DFT results

1. Cs3NdMo3O12 (Pnma): r2SCAN E$_{form}$ -2.50 eV atom⁻¹
2. Sr$_2$NiPtAl$_4$ (Amm2, orthorhombic): r2SCAN reflectance at a wavelength of 450 nm 40 %, reflectance at a wavelength of 550 nm 43 %, reflectance at a wavelength of 633 nm 53 %, reflectance at a wavelength of 650 nm 55 %
3. KCe$_2$Cl$_4$F$_3$ (Cmmm, orthorhombic): r2SCAN+U atomic volume 26.3 Å³/atom
4. BaSbS$_2$F (P$\bar{1}$, triclinic): r2SCAN+rVV10 bulk modulus B 29 GPa
5. ZnBe$_2$Cl$_6$ (C2/c, monoclinic): HSE06 computed bandgap energy 6.53 eV
6. Nb$_2$PtSe$_4$S$_2$ (C2/m, monoclinic): r2SCAN+rVV10 reflectance at a wavelength of 450 nm 37 %, reflectance at a wavelength of 550 nm 35 %, reflectance at a wavelength of 633 nm 35 %, reflectance at a wavelength of 650 nm 34 %
7. SrCaCr(PO$_4$)$_2$ (P$\bar{1}$, triclinic): r2SCAN+U elastic constant C$_{11}$ 120 GPa, elastic constant C$_{12}$ 55.7 GPa, elastic constant C$_{13}$ 61.5 GPa, elastic constant C$_{22}$ 138 GPa, elastic constant C$_{23}$ 52.9 GPa, elastic constant C$_{33}$ 141 GPa
8. La$_3$O$_3$S (R$\bar{3}$, rhombohedral): r2SCAN electron band mass 1.10 mₑ
9. Sc$_6$Co$_2$Ge (Immm, orthorhombic): r2SCAN E$_{form}$ -0.36 eV atom⁻¹
10. Sc$_2$Au$_3$ (I4/mmm, tetragonal): r2SCAN real part of the dielectric function at 633 nm 6.3, ε″(633 nm) 15
11. Ra$_2$ZnPuO$_6$ (Fm$\bar{3}$m, cubic): r2SCAN modulus of the Pu atomic spin moment with SO coupling 1.89 Bohr magnetons
12. Ba$_2$SiS$_8$O$_{28}$ (P2$_1$/c, monoclinic): r2SCAN shifted to the HSE06 gap threshold energy for direct absorption of 1 per micrometer 8.27 eV, computed onset energy in excess of the band gap E$_g$ 1.14 eV, threshold energy for direct absorption of 10 per micrometer 8.85 eV, direct-transition absorption coefficient α(589 nm) 0.00 per μm, ideal solar cell efficiency for a 0.5 μm thick absorber with direct absorption only 0.0 %
13. C$_{20}$H$_{36}$Sn$_2$ (P$\bar{1}$, triclinic): r2SCAN+rVV10 atomic volume 8.7 Å³/atom
14. FeIrO4 (P2/c): r2SCAN+U nearest-neighbour bond length d(Ir–O) 1.91 Å, nearest-neighbour bond length d(Fe–O) 1.98 Å
15. Sc$_{12}$Fe$_6$In (Im$\bar{3}$, cubic): r2SCAN Sc magnetic moment -0.18 Bohr magnetons, Fe magnetic moment 2.08 Bohr magnetons, In magnetic moment 0.03 Bohr magnetons
16. Ti$_6$AlGe$_3$ (Cmcm, orthorhombic): r2SCAN Ti 3d electron count per atom (filled states) 3.0, titanium 3d band centre (filled states only, Fermi level at zero) -1.45 eV, Al 3p electron count per atom (filled states) 2.5, aluminum 3p band centre (filled states only, Fermi level at zero) -2.56 eV, Ge 4s electron count per atom (filled states) 1.3, germanium 4s band centre (filled states only, Fermi level at zero) -9.25 eV
17. Li$_8$Fe$_4$O$_{11}$ (P1, triclinic): r2SCAN+U shifted to the HSE06 gap computed onset energy in excess of the band gap E$_g$ 0.03 eV, threshold energy for direct absorption of 10 per micrometer 3.26 eV, direct-transition absorption coefficient α(589 nm) 0.00 per μm, ideal solar cell efficiency for a 0.5 μm thick absorber with direct absorption only 17.6 %
18. NaNbO$_3$ (Pmc2$_1$, orthorhombic): r2SCAN electron effective mass m$_n$* (density of states) 0.63 mₑ, CB effective density of states at 300 K 1.3e+19 per cm³, energy offset of the second conduction band from the first 0.32 eV, hole mass 3.6 mₑ, hole density-of-states effective mass 8.2 mₑ, N$_v$ at 300 K 5.9e+20 per cm³
19. TlAlGeO$_4$ (P31c, trigonal): r2SCAN computed min. direct gap (incl. SOC) 4.25 eV
20. GaGeSb (P-3m1): r2SCAN+rVV10 solar-weighted absorptance of an optically thick sample 58 %, luminous transmittance T$_{lum}$ for a 10 nm thin film 28 %, spectral width of the indefinite-permittivity range 0.00 eV, mean imaginary dielectric constant ε₂ due to interband transitions at wavelengths of 800 to 2500 nm 5.4
21. Sc$_2$InPuO$_8$ (Cmmm, orthorhombic): r2SCAN distance to the convex hull 77 meV atom⁻¹, E$_{coh}$ per atom 5.85 eV atom⁻¹, theoretical density 6.27 g/cm3, formation energy E$_f$ calculated with spin–orbit coupling (SOC) -2.869 eV atom⁻¹
22. Cs$_2$La$_2$HfS$_6$ (C2/m, monoclinic): r2SCAN+rVV10 hole effective mass along the b axis 1.6 mₑ, effective hole mass along a direction 6° from the a axis 1.7 mₑ, m$_h$* (6° from c*) 11 mₑ
23. PuICl$_6$ (C2/m, monoclinic): r2SCAN+rVV10 average Pu Bader charge 2.25 e, average I Bader charge 0.42 e, average Cl Bader charge -0.44 e
24. BaMgZn$_4$Al$_2$ (R$\bar{3}$m, rhombohedral): r2SCAN Ba 5p electron count per atom (filled states) 6.0, barium 5p band centre (filled states only, Fermi level at zero) -13.79 eV, Zn 3d electron count per atom (filled states) 10, zinc 3d band centre (filled states only, Fermi level at zero) -7.72 eV, Al 3p electron count per atom (filled states) 3.5, aluminum 3p band centre (filled states only, Fermi level at zero) -3.07 eV